{"compound": "interstitial hydrogen in amorphous indium–gallium–tin–zinc oxide, In:Ga:Sn:Zn = 2:1:1:2", "system": "145-atom supercell, sample 5", "method": "DD-PBE0 + transition-state theory with r²SCAN prefactors", "remark": "a learned potential made the glass; the activation energy is too high, to judge by measurements on In-Ga-Zn oxides", "log10 of the defect's diffusivity in cm²/s (charge +1, at 100 °C)": -18.6, "log10 of the defect's diffusivity in cm²/s (charge +1, at 200 °C)": -14.8, "log10 of the defect's diffusivity in cm²/s (charge +1, at 300 °C)": -12.4, "log10 of the defect's diffusivity in cm²/s (charge +1, at 400 °C)": -10.7}
{"compound": "H interstitial in 1:2:1 (In:Ga:Zn) amorphous In-Ga-Zn oxide", "system": "171-atom supercell, sample 3", "method": "HSE06 + transition-state theory with r²SCAN prefactors", "remark": "a learned potential made the glass; the activation energy is too high, to judge by measurements", "log10 of the defect's diffusivity in cm²/s (charge +1, at 100 °C)": -17.6, "log10 of the defect's diffusivity in cm²/s (charge +1, at 200 °C)": -14.1, "log10 of the defect's diffusivity in cm²/s (charge +1, at 300 °C)": -11.8}
{"compound": "H interstitial in 10:1:1 (In:Ga:Zn) amorphous In-Ga-Zn oxide", "system": "177-atom supercell, sample 4", "method": "HSE06 (relaxed in HSE06) + transition-state theory with r²SCAN prefactors", "remark": "a learned potential made the glass; the activation energy is too high, to judge by measurements", "log10 of the defect's diffusivity in cm²/s (charge +1, at 100 °C)": -20.5, "log10 of the defect's diffusivity in cm²/s (charge +1, at 200 °C)": -16.7, "log10 of the defect's diffusivity in cm²/s (charge +1, at 300 °C)": -14.2, "log10 of the defect's diffusivity in cm²/s (charge +1, at 400 °C)": -12.5}
{"compound": "H interstitial in an amorphous In-Si mixed oxide (In:Si = 5:1 by moles of metal)", "system": "155-atom supercell, sample 3", "method": "HSE06 + transition-state theory with r²SCAN prefactors", "remark": "a learned potential made the glass; the activation energy is too high, to judge by measurements on In-Ga-Zn oxides", "log10 of the defect's diffusivity in cm²/s (charge +1, at 100 °C)": -20.8, "log10 of the defect's diffusivity in cm²/s (charge +1, at 200 °C)": -16.6, "log10 of the defect's diffusivity in cm²/s (charge +1, at 300 °C)": -13.9, "log10 of the defect's diffusivity in cm²/s (charge +1, at 400 °C)": -12.0}
{"compound": "H interstitial in 1:4:1 (In:Ga:Zn) amorphous In-Ga-Zn oxide", "system": "174-atom supercell, sample 5", "method": "HSE06 + transition-state theory with r²SCAN prefactors", "remark": "a learned potential made the glass; the activation energy is too high, to judge by measurements", "log10 of the defect's diffusivity in cm²/s (at 300 °C, Fermi level at the conduction band minimum, with trapping at charge -1)": -13.5}
{"compound": "interstitial H in amorphous In-Ga oxide (In:Ga = 1:5)", "system": "mean over samples", "method": "HISS + transition-state theory with r²SCAN prefactors", "remark": "a learned potential made the glass; the activation energy is too high, to judge by measurements", "log10 of the defect's diffusivity in cm²/s (at 100 °C, Fermi level at the conduction band minimum, with trapping at charge -1)": -21.9}
{"compound": "H interstitial in an amorphous In-Zn mixed oxide (In:Zn = 1:2 by moles of metal)", "system": "156-atom supercell, sample 3", "method": "HSE06 + transition-state theory with r²SCAN prefactors", "remark": "a learned potential made the glass; the activation energy is too high, to judge by measurements", "log10 of the defect's diffusivity in cm²/s (charge +1, at 100 °C)": -16.7, "log10 of the defect's diffusivity in cm²/s (charge +1, at 200 °C)": -13.5, "log10 of the defect's diffusivity in cm²/s (charge +1, at 300 °C)": -11.4, "log10 of the defect's diffusivity in cm²/s (charge +1, at 400 °C)": -9.9}
{"compound": "missing oxygen atom in amorphous Ga-Zn oxide with an Ga-to-Zn atomic ratio of 1:5", "system": "150-atom supercell, sample 6", "method": "HSE06 (relaxed in HSE06) + transition-state theory with r²SCAN prefactors", "remark": "a learned potential made the glass; not checked against measurements; corrected for the glass's own relaxation", "log10 of the defect's diffusivity in cm²/s (charge +2, at 100 °C)": -21.8, "log10 of the defect's diffusivity in cm²/s (charge +2, at 200 °C)": -17.0, "log10 of the defect's diffusivity in cm²/s (charge +2, at 300 °C)": -13.9, "log10 of the defect's diffusivity in cm²/s (charge +2, at 400 °C)": -11.7}